DFT results

formula	space group	functional	remark	total magnetic moment per atom [Bohr magnetons per atom]
AuBSe<sub>2</sub>	I-42d, No. 122	HSE06+D3	-	0.00
ScRhO<sub>3</sub>	R-3, No. 148	HSE	-	0.00
Na2SeS4	P21212	rev-vdW-DF2	-	0.00
Cr<sub>3</sub>Nb<sub>9</sub>S<sub>16</sub>	C2/m, No. 12	r²SCAN	the magnetic order is undecided	0.19
Sr<sub>4</sub>Sm<sub>4</sub>Ga<sub>3</sub>AlO<sub>16</sub>	P4mm, No. 99	rev-vdW-DF2	4f moments left out	0.00
Cu<sub>2</sub>MgZrO<sub>4</sub>	P2/m, No. 10	r²SCAN	-	0.00
UMo<sub>26</sub>	Im-3m, No. 229	r²SCAN	-	0.00
germanium(II) selenide (GeSe)	Cc, No. 9	optB86b-vdW	-	0.00
Sc<sub>3</sub>Ir<sub>2</sub>Au<sub>2</sub>	I4/mmm, No. 139	r²SCAN	the magnetic order is undecided	0.04
ZnSe	Pnnm	r²SCAN+rVV10	-	0.00
dithallium selenide (Tl<sub>2</sub>Se)	P-3m1, No. 164	r²SCAN+rVV10	-	0.00
Li2HgCl4	Fd-3m	r²SCAN+rVV10	-	0.00